First-principles data

formula, symmetry, case, method, perpendicular strain ε_⊥ along the (0001) normal [%]
BaCo2AsPO8, R3, -1% biaxial strain in the (0001) plane, DFT (PBE), 1.264